Computed values

formula; symmetry; system; functional; result; observed
WPdGe2; P21; -; PET-OMat-S (machine-learned potential); lowest optical phonon frequency at Γ (imaginary shown as negative) 87.38 1/cm; -
monoclinic Ga2S3; Cc; -; GGA-PBE; lowest optical phonon frequency at Γ (imaginary shown as negative) 69.65 1/cm; -
Zn2Ge; Fm-3m; -; DFT-LDA; lowest optical phonon frequency at Γ (imaginary shown as negative) 126.1 1/cm; -
NiHg4; Im-3m, No. 229; at 3 GPa; GGA-PBEsol; lowest optical phonon frequency at Γ (imaginary shown as negative) 32.41 1/cm; -
ZnSnO2; P4mm, No. 99; at 2 GPa; rev-vdW-DF2; lowest optical phonon frequency at Γ (imaginary shown as negative) 146.6 1/cm; -
ScLuO3; P3m1, No. 156; -; GGA-PBEsol; "lowest optical phonon frequency at Γ (imaginary shown as negative) 149.8 1/cm; average ε∞ 4.765; direction-averaged n(0) 2.183; birefringence Δn (ne − no) -0.067"; -
YAlO3; R-3c, No. 167; -3.6% uniaxial strain along [0001], other dimensions held; PET-OMat-S (machine-learned potential); lowest optical phonon frequency at Γ (imaginary shown as negative) 87.48 1/cm; -
GaInN2; R-3m, No. 166; -; GGA-PBEsol; lowest optical phonon frequency at Γ (imaginary shown as negative) 126.4 1/cm; -
Ge2SSe; -; ultrathin sheet; GGA-PBE; lowest optical phonon frequency at Γ (imaginary shown as negative) 77.93 1/cm; -
HfSnS4; Imma, No. 74; -; PET-OMAD-S (machine-learned potential); lowest optical phonon frequency at Γ (imaginary shown as negative) 42.31 1/cm; -
Co3IrSi4; R3, No. 146; -; PET-OMat-S (machine-learned potential); lowest optical phonon frequency at Γ (imaginary shown as negative) 121.3 1/cm; -
Ga2PAs; R3m, No. 160; on the lattice of In2PAs; GFN1-xTB (tight binding); lowest optical phonon frequency at Γ (imaginary shown as negative) 47.17 1/cm; -
IrAl2; Fm-3m; -; PET-OMat-S (machine-learned potential); lowest optical phonon frequency at Γ (imaginary shown as negative) 231.1 1/cm; -
demicheleite-(Br) (BiSBr); -; -; PBE+D3(BJ); "lowest optical phonon frequency at Γ (imaginary shown as negative) 27.27 1/cm; average ε∞ 8.689; direction-averaged n(0) 2.948"; -
corundum-type Rh2O3; -; +2% biaxial strain in the (0001) plane; r2SCAN+D3(BJ); lowest optical phonon frequency at Γ (imaginary shown as negative) 201.0 1/cm; -
Al2AsSb; P3m1, No. 156; -; GGA-PBE; lowest optical phonon frequency at Γ (imaginary shown as negative) 56.63 1/cm; -
Na3Co3GeO8; P2/m; -; SevenNet-l3i5 (machine-learned potential); lowest optical phonon frequency at Γ (imaginary shown as negative) 107.2 1/cm; -
ScB7N8; Amm2; -; PET-OMAD-S+D3(BJ) (machine-learned potential); lowest optical phonon frequency at Γ (imaginary shown as negative) -303.8 1/cm; -
Mg3ZnO4; Imm2; -1% uniaxial strain along [100]; GGA-PBE; "lowest optical phonon frequency at Γ (imaginary shown as negative) 161.0 1/cm; average ε∞ 3.344; direction-averaged n(0) 1.829"; -
GeSb2SeTe3; -; ultrathin sheet, +2% biaxial strain in its plane; GGA-PBEsol; lowest optical phonon frequency at Γ (imaginary shown as negative) 37.13 1/cm; -
Zn2MgBr6; P-3m1, No. 164; -; PET-OMAD-S (machine-learned potential); lowest optical phonon frequency at Γ (imaginary shown as negative) -124.7 1/cm; -
Sr2SnNbO6; P4/mmm, No. 123; -; SevenNet-0 (machine-learned potential); lowest optical phonon frequency at Γ (imaginary shown as negative) 36.74 1/cm; -
alpha-Y; -; -; GGA-PBE; lowest optical phonon frequency at Γ (imaginary shown as negative) 89.01 1/cm; -
Fe2PtNi; P2/m; -; PET-OMat-S (machine-learned potential); lowest optical phonon frequency at Γ (imaginary shown as negative) 89.56 1/cm; -
Sn2GeP4; P21/m, No. 11; -; GGA-PBEsol; lowest optical phonon frequency at Γ (imaginary shown as negative) -136.8 1/cm; -
B1 AlN; -; -2% biaxial strain in the (111) plane; GGA-PBEsol; "lowest optical phonon frequency at Γ (imaginary shown as negative) 508.9 1/cm; average ε∞ 5.044; direction-averaged n(0) 2.246; birefringence Δn (ne − no) 0.031"; unstrained AlN (P63mc): electronic permittivity = 4.6, refractive index = 2.11 (at 1550 nm, 300 K)
CdHg4S5; I-4m2, No. 119; -; rev-vdW-DF2; lowest optical phonon frequency at Γ (imaginary shown as negative) 22.78 1/cm; -
KYS2; R-3m, No. 166; on the lattice of KBiS2; GGA-PBE; "lowest optical phonon frequency at Γ (imaginary shown as negative) 85.00 1/cm; average ε∞ 4.659; direction-averaged n(0) 2.158; birefringence Δn (ne − no) -0.290"; -
Ni7Al2Ge2; P-6m2; -; MACE-MPA-0 (machine-learned potential); lowest optical phonon frequency at Γ (imaginary shown as negative) 47.94 1/cm; -
MoSTe; R3m; +2% uniaxial strain along [1-100], other dimensions held; r2SCAN+D3(BJ); lowest optical phonon frequency at Γ (imaginary shown as negative) 163.7 1/cm; -
Sn2GeSeTe2; P-3m1, No. 164; -; SCAN; lowest optical phonon frequency at Γ (imaginary shown as negative) -78.70 1/cm; -
Al3N2P; Imm2; -; SevenNet-0 (machine-learned potential); lowest optical phonon frequency at Γ (imaginary shown as negative) 172.6 1/cm; -